* MgMn2Cl6 [C2/m, monoclinic], atomically thin sheet, 1 layer: vdW-DF2 (remark: not the ground state) energy of cleavage 0.20 J/m2
* ZrPtSSe3 [Cm], sheet, 2 layers: HSE06+D3 energy of cleavage 0.28 J/m2
* NbMoSe4 [C2/m, monoclinic], atomically thin sheet, 1 layer: rVV10 energy of cleavage 0.49 J/m2
* MoReS3Se [Cm], sheet, 2 layers: rVV10 energy of cleavage 0.51 J/m2
* Hf3S2SeTe3 [Cm, monoclinic], atomically thin sheet, 2 layers: r2SCAN+D3(BJ)-ATM energy of cleavage 0.25 J/m2
* HfSbTe4 [C2/m], sheet, 1 layer: rVV10 energy of cleavage 0.42 J/m2
* tetragonal tin monoxide, atomically thin sheet, 2 layers: r2SCAN+D3(BJ) energy of cleavage 0.49 J/m2
* NbPo2H [R3m], sheet, 2 layers: r2SCAN+D3(BJ) energy of cleavage 0.48 J/m2
* WMoS2Se2 [C2/m, monoclinic], atomically thin sheet, 2 layers: r2SCAN+D3(BJ) energy of cleavage 0.46 J/m2
* AgCrO3F [C2/m, monoclinic], atomically thin sheet, 2 layers: rVV10 energy of cleavage 0.55 J/m2
* InBi2Te4 [R-3m], sheet, 2 layers: rVV10 energy of cleavage 0.47 J/m2
* 1T-hafnium diselenide, atomically thin sheet, 4 layers: r2SCAN+D3(BJ) energy of cleavage 0.37 J/m2
* In2TeSe [P-3m1, trigonal], atomically thin sheet, 2 layers: rev-vdW-DF2 energy of cleavage 0.24 J/m2
* niobium disulfide [R-3m, rhombohedral], atomically thin sheet, 1 layer: r2SCAN+D3(BJ) energy of cleavage 0.43 J/m2
* HfZrS2Se2 [Cm, monoclinic], atomically thin sheet, 1 layer: rVV10 energy of cleavage 0.38 J/m2
* ZrTiI4 [Cm], sheet, 1 layer: MACE-MPA-0+D3(BJ) (machine-learned potential) energy of cleavage 0.32 J/m2
* Zr2TiSnTe8 [P2/m, monoclinic], atomically thin sheet, 1 layer: r2SCAN+D3(BJ) energy of cleavage 0.36 J/m2
* arsenic [P-3m1, trigonal], atomically thin sheet, 4 layers: r2SCAN+D3(BJ) energy of cleavage 0.35 J/m2
* SnI2O6F2 [P2_1, monoclinic], atomically thin sheet, 2 layers: HSE06+D3 energy of cleavage 0.34 J/m2
* YHBrI [R3m, rhombohedral], atomically thin sheet, 1 layer: r2SCAN+D3(BJ) energy of cleavage 0.23 J/m2
* InGa3Se4 [P2/m, monoclinic], atomically thin sheet, 2 layers: rVV10 energy of cleavage 0.32 J/m2
* cobalt(III) chloride [P-31m, trigonal], atomically thin sheet, 4 layers: rVV10 energy of cleavage 0.29 J/m2
* Ta2BSe2 [R-3m, rhombohedral], atomically thin sheet, 3 layers: rVV10 (remark: doubtful) energy of cleavage 0.53 J/m2
* Au2BrI [P4_2cm, tetragonal], atomically thin sheet, 1 layer: optB88-vdW energy of cleavage 0.34 J/m2
* SnPtSSe3 [Cm, monoclinic], atomically thin sheet, 1 layer: vdW-DF2 energy of cleavage 0.27 J/m2
* YClBr2 [C2/m], sheet, 3 layers: r2SCAN+D3(BJ) energy of cleavage 0.15 J/m2
* PtVMoSe6 [Cm, monoclinic], atomically thin sheet, 1 layer: r2SCAN+rVV10+SOC energy of cleavage 0.47 J/m2
* Hf3S5Te [P31m], sheet, 1 layer: PET-OMat-S+D3(BJ) (machine-learned potential) energy of cleavage 0.38 J/m2
* In5Ga3Te4Se4 [Cm, monoclinic], atomically thin sheet, 2 layers: rVV10 energy of cleavage 0.43 J/m2
* MgV2O2F8 [C2/m, monoclinic], atomically thin sheet, 1 layer: r2SCAN+D3(BJ) energy of cleavage 0.17 J/m2
* AgSb2Te4 [R-3m, rhombohedral], atomically thin sheet, 1 layer: rVV10 energy of cleavage 0.49 J/m2
* Bi2Sb4S4Te5 [Cm, monoclinic], atomically thin sheet, 1 layer: r2SCAN+rVV10 energy of cleavage 0.29 J/m2